Simulation summary

Task: estimate the rev-vdW-DF2 result for ferromagnetic Ni(100) with one Ni atom at a depth of 3.4 Å replaced by B (remark: this method missed its lab check on pure metals).
Answer: substitution energy of B for Ni (B referenced to gas-phase BH3 minus 3/2 H2, Ni to ferromagnetic bulk Ni) -0.41 eV and segregation energy ΔE_seg referenced to a like site 5.2 Å beneath the surface (negative values favour this site) 0.03 eV

Task: estimate the transition-state theory on r2SCAN+rVV10 result for the etch step ClF3(g) → ClF2 (near the surface, with no covalent bond to it) + F (on 1 B), where the ClF2 is held as an anion (ClF3 breaking its Cl-F bond) on monolayer h-BN (A_cell = 1.35 nm²) (remark: not checked against measurements; a spin crossing wasn't calculated).
Answer: log10 of the reaction rate per free site in s⁻¹ from the gas phase at 1 Torr and 25 °C -3.7, log10 of the reaction rate per free site in s⁻¹ from the gas phase at 1 Torr and 250 °C -1.2, log10 of the reaction rate per free site in s⁻¹ from the gas phase at 1 Torr and 600 °C 0.4, common logarithm of the rate coefficient in s⁻¹ for crossing the barrier from the adsorbed state at 25 °C 1.0, common logarithm of the rate coefficient in s⁻¹ for crossing the barrier from the adsorbed state at 250 °C 6.2 and common logarithm of the rate coefficient in s⁻¹ for crossing the barrier from the adsorbed state at 600 °C 8.9

Task: estimate the HSE06 ΔSCF on r2SCAN+rVV10 geometries result for a surface Hf atom (bonded to 6 O, and to Cl of the adsorbate; 3.3 Å below the adsorbate-free surface's top heavy atom) beside intact adsorbed SiMe3Cl on amorphous HfO2 bearing 6.7 OH groups per square nanometer (θ = 0.84 nm⁻²) (remark: its lab check passed, but had no case like this; one small patch, and a learned potential made the glass; its calibration, in a metal, may not carry over; less sure for a transition metal in a compound).
Answer: Hf 4f7/2 core ionization energy (relative to the vacuum level of the surface with no adsorbate, calibrated using one experimental peak) 20.78 eV

Q: What does r2SCAN meta-GGA give for the C_{Si}-Ti_{Si} associate in β-trisilicon tetranitride (P6_3/m) (charge -2, C1 symmetry, local vibrational mode: the highest of 2 found about its light atoms, mainly a stretch of N-C) (remark: the ground state's spin is unsure; the defect has a further local mode, which wasn't calculated; further local modes may be missing)?
A: The harmonic vibrational frequency is 1194 cm^-1, the harmonic frequency with ¹³C substituted for ¹²C at the defect C atom is 1182 cm^-1 and the harmonic frequency ω with nitrogen-15 substituted for one nitrogen-14 atom at a distance of 1.41 Å from the defect's carbon is 1170 cm^-1.

Task: estimate the r2SCAN+rVV10 result for the reaction O-H* + Mo(NMe2)4 → O-Mo(NMe2)3* + HNMe2 (Mo(NMe2)4 = tetrakis(dimethylamido)molybdenum) on monoclinic ZrO2(-111), hydroxylated (4.5 bridging OH per nm²) (in-plane cell area 1.33 nm²) (remark: its electronic state is in doubt).
Answer: dTS(H–N) of the bond formed in the reaction 1.21 angstrom, dTS(Mo–O) of the bond formed in the reaction 2.45 angstrom, O–H separation at the saddle point for the bond that breaks 1.31 angstrom, Mo–N separation at the saddle point for the bond that breaks 2.15 angstrom, lower limit of the transition-state imaginary frequency 621 cm^-1 and zero-point energy difference between the transition state and the separated reactants 0.10 eV

Q: What does r2SCAN+rVV10 give for one Ar atom in glassy Si2N2O (site of lowest insertion energy in one supercell, nearest atom of the unperturbed glass 2.53 Å from its center, tightest contact Ar–O 2.70 Å, thermal motion neglected) (remark: a learned potential made the glass)?
A: The net atomic charge on Ar (Bader) is -0.02 e, the largest atomic displacement u_max (glass atoms only) is 0.19 angstrom and the glass strain energy is 0.15 eV.

Q: What does HSE06 hybrid DFT give for polar orthorhombic (Pca21) HfO2 with Yb on 12.5% of the cation sites and compensating vacancies on 3.12% of the O sites (stress-free, one quasi-random Hf28Yb4O62 cell, single domain, axis 1 the long one and 3 along the polarization as counted from fluorite) (remark: not checked against measurements)?
A: The 33 component of the piezoelectric strain tensor d is -0.5 pm/V, the 31 component of the piezoelectric strain tensor d is 0.4 pm/V, the 32 component of the piezoelectric strain tensor d is -2.4 pm/V, the 15 component of the piezoelectric strain tensor d is 2.2 pm/V, the 24 component of the piezoelectric strain tensor d is 7.4 pm/V and the thin-film piezoelectric coefficient d33,f along c, substrate-clamped is -1.20 pm/V.

Q: What does RPBE on r2SCAN+rVV10 geometries give for a shorted capacitor of wurtzite Al0.75Sc0.25N (0001) between Cr(111) electrodes (8 cation planes thick, ordered alloy with zigzag chains of the rarer cation, bcc Cr strained to fit the film, abrupt single-domain model) (remark: the same calculation in r2SCAN+rVV10 missed its lab check; the electrode is strained by up to 7.1%; an electrode reconstructed; sensitive to spin; includes any change in the interface's bonding)?
A: The n-type Schottky barrier for P away from the electrode relative to P toward it is -0.06 eV.

Q: What does r2SCAN meta-GGA give for (111) cleavage through a layer of interstitial H in cubic copper (Cu) (Fm-3m) (hydrogen sheet concentration 9.04/nm², equivalent to 1 in every 2 primitive planar cells, neutral supercell, split at an interlayer distance of 2.06 Å and then relaxed, H on the exposed face)?
A: The q_Bader(H) is -0.28 e, the shortest H-Cu interatomic distance is 1.694 angstrom and the vertical position of H with respect to the outermost host atom (positive outward) is 0.85 angstrom.

Task: estimate the scalar-relativistic r2SCAN result for a pair of neutral Zr and Hg atoms in vacuum (collision: head-on, energy: CM frame, electronic state: lowest found) (remark: not checked against measurements; r2SCAN's free Zr atom has a configuration that isn't the lowest in CCSD(T)).
Answer: classical turning point at 1 eV 2.271 angstrom, classical turning point at 3 eV 2.085 angstrom, classical turning point at 10 eV 1.811 angstrom, classical turning point at 30 eV 1.530 angstrom and classical turning point at 100 eV 1.227 angstrom

Task: estimate the HSE06 + Boltzmann transport with a constant mean free path result for SrZnSi (P63/mmc) (r2SCAN structure) (remark: the same calculation in r2SCAN missed its lab check; the mean Hall coefficient's sign depends on the scattering that is assumed; may not be converged; so anisotropic that a polycrystal's value can lie far from the mean).
Answer: ordinary Hall coefficient R0 at 295 K in a weak field parallel to a (negative for electron-like carriers) -28.4 ×10⁻¹⁰ m³/C, low-field ordinary Hall coeff. (295 K, B ∥ c, n-type negative) -4.56 ×10⁻¹⁰ m³/C and ordinary ⟨RH⟩ (295 K, B → 0, orientation average) -20.5 ×10⁻¹⁰ m³/C

Task: estimate the rev-vdW-DF2 result for the reaction CNC(CH3)(O)NC* → CH3C(O)NC* + CN* on Rh(111) (remark: this method missed its lab check).
Answer: activation energy from the adsorbed reactant 0.05 eV

Task: estimate the HSE06 hybrid DFT result for Cr on In's site in bixbyite In2O3 (Ia-3) (on the In site with 6 O neighbours at a mean 2.18 Å, net spin 2 μB at charge +1 and 3 μB at charge 0, in a metastable form at charge +1).
Answer: configuration coordinate displacement ΔQ for the +1/0 transition 1.51 amu^½ Å and peak atomic displacement for the +1/0 charge-state pair 0.14 angstrom

Q: What does HSE06 hybrid DFT give for Ti2AlC MAX phase (after r2SCAN structural relaxation)?
A: The Fermi velocity averaged over the Fermi surface is 6.55 ×10⁵ m/s.

Q: What does PBE0-D3(BJ)//ωB97X-D3(BJ) give for the gas-phase dissociative ionization e⁻ + HNEt2 → NEt2⁺ (rearranged) + H + 2 e⁻ (parent molecule: diethylamine)?
A: The thermochemical threshold Eth(0 K) is 8.95 eV.

Task: estimate the RPBE ΔSCF on r2SCAN+rVV10 geometries result for a Hf atom (bonded to 4 Cl, and to O of the surface) of intact adsorbed HfCl4 on Ir(111)-(2×2) with 0.25 ML of O in fcc sites (θ = 0.98 nm⁻²) (remark: not checked against measurements; less sure for a transition metal in a compound).
Answer: Hf 4f7/2 chemical shift from hafnium bonded to 4 Cl in the free HfCl4 molecule, vacuum-referenced by adding the adsorbate-free surface's work function -2.43 eV

Q: What does scalar-relativistic r2SCAN give for a pair of neutral Ar and Y atoms in vacuum (lowest state found, referenced to the free atoms) (remark: not checked against measurements)?
A: The V(r = 0.6 Å) is 754.7 eV, the V(r = 0.7 Å) is 475.5 eV, the V(r = 0.8 Å) is 311.3 eV, the V(r = 0.9 Å) is 205.8 eV, the V(r = 1 Å) is 136.7 eV and the V(r = 1.1 Å) is 93.26 eV.

Task: estimate the r2SCAN+rVV10 result for an O atom (bonded to C, and to Ga of the surface) of intact adsorbed acetic acid on bare (10-10) face of GaN (θ = 1.01 nm⁻²) (remark: at best metastable, as a reacted form is lower).
Answer: bond distance R(O–C) 1.41 angstrom, oxygen–gallium bond distance to the surface 1.85 angstrom and height z (z = 0 at the top heavy atom of the adsorbate-free surface) 1.7 angstrom

Q: What does DFT (PBEsol) give for randomly distributed C interstitials in tetragonal copper dialuminide (CuAl2) (I4/mcm) (6.2 defects per 100 lattice sites)?
A: The minimum interatomic distance r_min for C-C pairs is 3.19 angstrom, the shortest C–Cu distance is 2.26 angstrom, the shortest C–Al distance is 1.92 angstrom, the minimum interatomic distance r_min for Cu-Cu pairs is 2.36 angstrom, the shortest Cu–Al distance is 2.39 angstrom and the minimum interatomic distance r_min for Al-Al pairs is 2.55 angstrom.

Q: What does optB88-vdW//rev-vdW-DF2 give for *MoOCl → *MoO + *Cl over Mo(111) (remark: this method puts whole depositions too far uphill)?
A: The reaction energy with each species adsorbed separately is 0.07 eV.

Q: What does RPBE-D3//r2SCAN+rVV10 give for atomic Cl adsorbed on fluorinated anatase TiO2(001), with 4.7 terminal F per nm² (θ = 0.78 nm⁻²) (remark: not checked against measurements; distant slab atoms move, so it may depend on the cell's size; the real surface's reconstruction is left out)?
A: The adsorption energy (negative if bound) is -0.43 eV and the E(adsorbate/surface) − E(surface) − ½E(Cl2) is 0.86 eV.

Q: What does r2SCAN+rVV10 give for HfO2 (polar orthorhombic Pca2₁) doped with Mg on 3.12% of the cation sublattice and charge-balanced by vacancies on 1.56% of O sites ((111) film, +1% biaxial strain, Hf31MgO63 SQS cell, homogeneous polarization switching with polar and spacer layers interchanged)?
A: The mean anion shift relative to the cation sublattice is 0.533 angstrom and the path-averaged dynamical charge of the anion is -1.94 e.

Task: estimate the r2SCAN meta-GGA result for the Y vacancy on Al-terminated D019 Al3Y(10-11) (most stable termination, unreconstructed) (remark: this method missed its lab check on pure metals' adatoms; its lowest form is Al vacancy plus Al on Y's site; a lower path may exist; may not be converged with the cell's size; this ideal face wouldn't be stable in equilibrium).
Answer: migration barrier parallel to [010] 3.00 eV, total activation energy of diffusion (E_form + E_mig) in the [010] direction, stoichiometric crystal at 300 °C 3.40 eV and migration barrier along [010] relative to the lowest metastable state on the path 2.59 eV

Task: estimate the LC-ωPBE-D3(BJ)/SMD//B3LYP-D4 result for the aqueous cleavage of the Ti-O bond of Ti(OH)3-OSi(OH)3 (a cluster model of a silicate of Ti) by HCl (3 further explicit waters, etchant at 1 mol/L, its parts already together, a path on which the metal first binds the new group) (remark: this method missed its lab check; includes the metal's uptake of water; the metal may hold too few waters; forms with a further bridge, which can be much lower, were left out).
Answer: relative Gibbs energy of the post-reaction complex (25 °C, separated reactants as zero) 11.9 kJ mol⁻¹